First-principles data

With r²SCAN, we obtain for alpha-NaNH2 [Fddd] a distance to the next valence band of 0.08 eV.
Calculations on rhombohedral CaUP₂ [No. 166] with HSE yield a calculated least direct gap of 0.60 eV.
Calculations on hexagonal Zr₆VTe₂ [No. 189] with r²SCAN (remark: With all its spins parallel, the crystal lies 47 meV per spin above this order in r2SCAN, which is far less than in the model. So its spins don't follow the model, and none of these values can be relied on) yield a mean spins with what they induce (V) of 1.61 μB.
With r2SCAN+rVV10, we obtain for cubic AgTe₃ [No. 229] a mean interband ε2 from 800 to 2500 nm of 36.
With r²SCAN, we obtain for tetragonal ordered BaZn₂Sn₀.₅Ge₁.₅ [No. 115] (remark: metallic, and in good metals electrons carry most of the heat) a bulk over shear modulus of 1.66, a longitudinal sound speed of 4.05 km/s, a transverse sound speed of 2.34 km/s, a mean sound speed of 2.60 km/s, a Debye temperature of 274 K and a minimum lattice thermal conductivity of 0.61 W/(m K).
With r2SCAN+U, we obtain for NiW3(PO4)6 [P1] a calculated least direct gap slope with log volume of -0.07 eV, a log moment slope with log volume of 0.08 and a hydrostatic bulk modulus of 58.6 GPa.
With r²SCAN, we obtain for VCr2Mn [Immm] a states at the Fermi level per eV per atom of its element (V 3d) of 0.15, a states at the Fermi level per eV per atom of its element (Cr 3d) of 0.070 and a states at the Fermi level per eV per atom of its element (Mn 3d) of 0.091.
With r²SCAN, we obtain for tetragonal Ni₆AlSb [No. 123] a calculated band gap with spin-orbit coupling of 0.00 eV.
With r²SCAN, we obtain for rhombohedral Ni₂AgSi₄ [No. 166] an interband ε2 (0.5 eV) of 23, an interband ε2 (0.75 eV) of 17, an interband ε2 (1 eV) of 14, an interband ε2 (1.25 eV) of 15, an interband ε2 (1.5 eV) of 14 and an interband ε2 (2 eV) of 16.
Calculations on tetragonal Y₄ScMg [No. 123] with r²SCAN yield an interband ε2 (0.5 eV) of 41, an interband ε2 (0.75 eV) of 30, an interband ε2 (1 eV) of 32, an interband ε2 (1.25 eV) of 24, an interband ε2 (1.5 eV) of 17 and an interband ε2 (2 eV) of 16.
With r²SCAN, we obtain for cubic Cs₂PbZnBr₆ [No. 225] a r2SCAN gap without the coupling of 2.17 eV.
Calculations on tetragonal TiNi₂Ga₅ [No. 139] with r²SCAN yield a states at the Fermi level per eV per atom of its element (Ti 3d) of 0.52, a states at the Fermi level per eV per atom of its element (Ni 3d) of 0.45, a states at the Fermi level per eV per atom of its element (Ga 4s) of 0.024 and a states at the Fermi level per eV per atom of its element (Ga 4p) of 0.12.